DFT results

At the r2SCAN level, orthorhombic Cr$_{3}$Rh$_{5}$ (Cmmm, no. 65) shows a volume dependence of the magnetic moment, ∂ln m/∂ln V of 1.31 and a modulus of hydrostatic compression of 206 GPa.
At the r2SCAN level, Pd3Pt2Cu (P4/mmm) shows a volume dependence of the magnetic moment, ∂ln m/∂ln V of 4.08 and a modulus of hydrostatic compression of 206 GPa.
At the r2SCAN level, Cu3Mn3S8 (R-3m) shows a volume dependence of the magnetic moment, ∂ln m/∂ln V of 1.50 and a modulus of hydrostatic compression of 85.1 GPa.
According to r2SCAN, orthorhombic ScMn$_{5}$Ga$_{7}$ (Imm2, no. 44) has a volume dependence of the magnetic moment, ∂ln m/∂ln V of 1.33 and a modulus of hydrostatic compression of 75.9 GPa.